Simulation summary

| crystal | space group | case | functional | remark | result |
|---|---|---|---|---|---|
| Ba2In5Al3 | P-4m2, no. 115 | neutral Al vacancy (V_Al) (5-fold site), vs. pure elements, 30 atoms/cell | r2SCAN | - | defect formation enthalpy ΔHf 0.92 eV |
| InAl2BN4 | P-42m, no. 111 | - | HSE06 | - | computed largest gap near EF 3.301 eV; computed energy separation between the highest filled and lowest empty states 3.301 eV |
| GeSi6 | R-3m, no. 166 | - | DD-r2SCANH | - | computed largest gap near EF 1.114 eV; computed energy separation between the highest filled and lowest empty states 1.114 eV |
| Mg2PbS3 | P-3m1 | - | r2SCAN+D3(BJ) | doubtful: it includes the strain energy of another functional's geometry | ΔHf -1.36 eV/atom |